DFT results

| Crystal | Space group | System | Method | Remark | Result | measured |
|---|---|---|---|---|---|---|
| beta-GaAlO3 | - | - | r2SCAN | - | shear modulus of elasticity 96 GPa; Young's modulus 246 GPa | - |
| VIr2Al8 | C2/m | - | r2SCAN | - | cell volume per atom 14.3 Å³ per atom | - |
| Zr2AlC MAX phase | - | Sn as a dilute alloying solute | r2SCAN | - | ΔH_sol(Sn on Al site) at saturation -0.44 eV; relaxation volume of Sn on the Al site 2.2 Å³ | - |
| Pb4Bi2Te7 | R-3m | - | r2SCAN+rVV10 | - | E_form -0.40 eV per atom | - |
| B3 MgSe | - | - | derived from HSE06, and from the study of doping limits (r2SCAN+rVV10, against HSE06's band edges) | - | energy difference between the n-type and p-type doping limits 3.98 eV | - |
| huntite-type ErFe3(BO3)4(10-11) | R32, #155 | - | r2SCAN+U | with the H2O split | adsorption energy E_ads of H2O on a surface metal or metalloid cation -1.38 eV; cation-site adsorption energy of CO relative to that of H2O 0.79 eV | - |
| Th3Ni3Sb4(411) | I-43d, #220 | ISPIN = 1 | r2SCAN+rVV10 | may be polar | surface formation energy 1.66 J m-2 | - |
| CaLaGa3O7 | P21, #4 | - | r2SCAN | - | magnetic moment per atom 0.00 μB/atom | - |
| KCd2Ge2(112) | I4/mmm, #139 | - | r2SCAN | - | E_vac − EF 3.91 eV | - |
| LuO2H | R-3m | - | an estimate of Ce³⁺'s light (r2SCAN+U ΔSCF and a learned potential's force constants, scaled to measurement) | - | estimated Ce³⁺ 5d→4f emission energy 2.48 eV | - |
| Ag2MgSnS4 | Pc | (032) surface | r2SCAN+rVV10 | - | surface formation energy 0.55 J m-2 | - |
| cubic perovskite BaNbO3 | Pm-3m | - | r2SCAN+rVV10 | - | E_form -3.19 eV per atom | - |
| Nb3Si2(201) | P4/mbm, #127 | - | r2SCAN | - | surface formation energy 2.18 J m-2 | - |
| Sc2Zr3Ge4 | Pnma, #62 | - | r2SCAN | the magnetic order is undecided | magnetic moment per atom 0.13 μB/atom | - |
| La2SF4 | R-3m, #166 | - | HSE06 | - | E_form -3.91 eV per atom | - |
| BeCdSi2As4 | I-4 | - | r2SCANh | - | computed bandgap energy 1.93 eV | - |
| Ba3SnN | P63/mmc | - | r2SCAN | - | cell volume per atom 34.6 Å³ per atom | - |
| LuWN2 | P63/mmc, #194 | - | HSE06 | - | computed bandgap energy 0.00 eV | - |
| LaPdTl | P-62m, #189 | - | r2SCAN | - | E_form -0.75 eV per atom | - |
| Ag8Mg15Al8GeTe32 | I-4 | - | r2SCAN | - | cell volume per atom 32.4 Å³ per atom | - |
| La2MgCu2 | P4/mbm, #127 | - | r2SCAN | - | density 5.78 g/cm3; energy relative to competing phases -8 meV per atom; cohesive energy (E_coh) 3.65 eV per atom; N(EF) 0.92 per eV per atom | - |
| pyrochlore Sm2Zr2O7 | - | - | the study of doping limits (r2SCAN, against HSE06's band edges) | - | E_CBM − E_pin for n-type doping 0.76 eV; p-type Fermi level limit above Ev 1.35 eV | - |
| LaCoGe2 | Cmcm | - | r2SCAN | - | maximum magnetic moment on an individual atom 1.04 μ_B; saturation magnetization 0.00 T; absolute DOS spin polarization at EF 0.00 %; magnetic energy difference ΔE = E_other − EFM (lowest-energy other order) -33 meV per magnetic atom | - |
| body-centered tetragonal Sn(101) | I4/mmm, #139 | - | r2SCAN | - | E_vac − EF 4.04 eV | Sn (phase not stated): work function = 4.42 eV (polycrystal, not well substantiated, contact potential difference) |
| Ag2TeO3 | P21/c | (011) surface | r2SCAN | - | surface formation energy 0.31 J m-2 | - |
| GaSiO3 | P-31m, #162 | - | PBEsol | - | magnetic moment per atom 0.00 μB/atom | - |
| RbPO3 | P21/c, #14 | - | r2SCAN | - | density 3.29 g/cm3; energy relative to competing phases -85 meV per atom; cohesive energy (E_coh) 4.98 eV per atom | - |
| BaGaAlS4(110) | Fddd, #70 | - | r2SCAN+rVV10 | - | surface formation energy 0.55 J m-2 | - |
| Pb2ZrTiO6 | I4mm | Ti on Zr's site | the study of a defect in HSE06 (with r2SCAN's lattice and size correction) | - | donor level below the CBM (HSE06) 3.10 eV; deepest defect energy level above the VBM or below the CBM, whichever is closer (DFT-HSE06) 0.48 eV | - |
| Ag2Zn2TeO6 | C2/m, #12 | - | r2SCAN | - | cell volume per atom 13.9 Å³ per atom | - |
| ordered Ga0.5Al0.5Sb | R3m, #160 | neutral aluminum vacancy (V_Al) | r2SCAN | - | ΔM_tot per vacancy 0.00 μ_B | - |
| zinc-blende CdSe | F-43m, #216 | - | r2SCAN+rVV10 | - | hydrogenic donor binding energy 13.6 meV; hydrogenic donor radius 53.4 Å; static dielectric constant for point-charge screening 9.9 | - |